According to RPBE//r2SCAN+rVV10, the reaction HF(g) → F(surface) + 1/2 H2(g) on initially bare Mo(100), after adsorbing 7.6 F per nm² (0.79 nm² cell) (remark: r2SCAN+rVV10 missed its lab check; r2SCAN+rVV10's magnetism here may be an artefact) has a mean reaction energy (from zero up to this coverage) of -1.32 eV.
At the RPA@PBEsol//r2SCAN+rVV10 level, the reaction HF(g) → HF(surface, split or whole) on initially pristine α-MoO3(010) with HF adsorbed at 3.1 nm⁻² (A = 1.29 nm² per surface cell) (remark: not checked against measurements; the slab may be too thin) shows a mean reaction energy (from zero up to this coverage) of -0.30 eV.
According to r2SCAN+rVV10, the reaction N(g) → N(surface) on initially unpassivated aluminum (110) surface with nitrogen adsorbed to an areal density of 1.1 atoms/nm² (A = 0.90 nm² per surface cell) (remark: this method missed its lab check) has a mean reaction energy (from zero up to this coverage) of -6.17 eV.
At the rev-vdW-DF2//r2SCAN+rVV10 level, the reaction S(g) → S(surface) on initially bare Cu(110), after adsorbing 8.4 S per nm² (0.72 nm² cell) (remark: r2SCAN+rVV10 missed its lab check; a rebuilt layer, which a real surface needn't reach) shows a mean reaction energy (from zero up to this coverage) of -4.50 eV.
According to r2SCAN+rVV10, the reaction S(surface) + 1/2 Cl2(g) → Cl(surface) + 1/2 S2(g) on 1L-MoS2 after S → Cl exchange of 2.9 S per nm² (A = 1.40 nm² per surface cell) (remark: not checked against measurements) has a mean reaction energy (from zero up to this coverage) of 1.51 eV.
According to HSE06//r2SCAN+rVV10, the reaction OH(surface) + 1/2 Cl2(g) → Cl(surface) + 1/2 O2(g) + 1/2 H2(g) on rearranged configuration of the OH-covered amorphous InGaZnO4 surface after exchange of 6.9 OH groups per nm² for Cl (A = 1.16 nm² per surface cell) (remark: not checked against measurements; a rebuilt layer, which a real surface needn't reach; one patch of a glass that a learned potential made) has a mean reaction energy (from zero up to this coverage) of 1.27 eV.
According to r2SCAN+rVV10, the reaction HCl(g) → HCl(surface, split or whole) on HCl/hydroxylated m-HfO2(001), θ(HCl) = 7.6 nm⁻², bridging OH before adsorption 7.6 nm⁻² (A = 1.05 nm² per surface cell) (remark: not checked against measurements) has a mean reaction energy (from zero up to this coverage) of -1.01 eV and a mean reaction energy (from 5.7 per nm² up to this coverage) of -0.39 eV.
According to RPBE//r2SCAN+rVV10, the reaction 1/2 Cl2(g) → Cl(surface) on TiN(111), with a full layer of O in the places of the next N, after adsorbing 6.5 Cl per nm² (A = 0.93 nm² per surface cell) (remark: not checked against measurements; a rebuilt layer, which a real surface needn't reach) has a mean reaction energy (from zero up to this coverage) of -1.39 eV and a mean reaction energy (from 3.2 per nm² up to this coverage) of -0.71 eV.
At the RPBE//r2SCAN+rVV10 level, the reaction 1/2 Cl2(g) → Cl(surface) on (10-10)-oriented β-phase Si3N4, starting from a bare surface, with 6.0 adsorbed Cl per square nanometer (A = 1.32 nm² per surface cell) (remark: not checked against measurements; a rebuilt layer, which a real surface needn't reach) shows a mean reaction energy (from zero up to this coverage) of -1.83 eV and a mean reaction energy (from 4.5 per nm² up to this coverage) of -0.56 eV.
At the rev-vdW-DF2//r2SCAN+rVV10 level, the reaction N(surface) + 3/2 Br2(g) → 3 Br(surface) + 1/2 N2(g) on initially bare AlN(10-10), after replacing 3.2 N per nm² by 3 Br each (0.93 nm² cell) (remark: not checked against measurements; a rebuilt layer, which a real surface needn't reach) shows a mean reaction energy (from zero up to this coverage) of -4.05 eV.
According to RPBE//r2SCAN+rVV10, the reaction O(surface) + 2 HCl(g) → 2 Cl(surface) + H2O(g) on reconstructed bare β-Ga2O3(010) after substitution of Cl for O (2.9 O sites per nm², 2 Cl per site) (A = 1.37 nm² per surface cell) (remark: not checked against measurements; a rebuilt layer, which a real surface needn't reach) has a mean reaction energy (from zero up to this coverage) of -1.51 eV and a mean reaction energy (from 0.7 per nm² up to this coverage) of -1.33 eV.
According to r2SCAN+rVV10, the reaction HF(g) → HF(surface, split or whole) on restructured surface of fluorine-containing amorphous Al2O3 following uptake of 0.9 HF per nm² (A = 1.11 nm² per surface cell) (remark: not checked against measurements; a rebuilt layer, which a real surface needn't reach; one patch of a glass that a learned potential made) has a mean reaction energy (from zero up to this coverage) of -1.71 eV.
At the r2SCAN+rVV10 level, the reaction HCl(g) → HCl(surface, split or whole) on HCl/hydroxylated m-ZrO2(-111), θ(HCl) = 6.0 nm⁻², bridging OH before adsorption 4.5 nm⁻² (A = 1.33 nm² per surface cell) (remark: not checked against measurements; a rebuilt layer, which a real surface needn't reach) shows a mean reaction energy (from zero up to this coverage) of -1.34 eV and a mean reaction energy (from 4.5 per nm² up to this coverage) of -0.49 eV.
According to rev-vdW-DF2//r2SCAN+rVV10, the reaction 1/2 N2(g) → N(surface) on initially bare RuAl(110), after adsorbing 4.0 N per nm² (1.00 nm² cell) (remark: r2SCAN+rVV10 missed its lab check; r2SCAN+rVV10's magnetism here may be an artefact) has a mean reaction energy (from zero up to this coverage) of -0.78 eV and a mean reaction energy (from 1.0 per nm² up to this coverage) of -0.75 eV.
According to rev-vdW-DF2//r2SCAN+rVV10, the reaction OH(surface) + HCl(g) → Cl(surface) + H2O(g) on α-quartz SiO2(0001) with 9.7 geminal silanols per nm², after replacing 6.3 OH per nm² by Cl (A = 1.44 nm² per surface cell) (remark: not checked against measurements) has a mean reaction energy (from zero up to this coverage) of 0.46 eV and a mean reaction energy (from 3.5 per nm² up to this coverage) of 0.47 eV.
At the r2SCAN+rVV10 level, the reaction O(surface) + 2 HF(g) → 2 F(surface) + H2O(g) on initially bare wurtzite ZnO(10-10) after substituting 2 F for each of 0.7 O per nm² (A = 1.34 nm² per surface cell) (remark: not checked against measurements) shows a mean reaction energy (from zero up to this coverage) of -1.70 eV.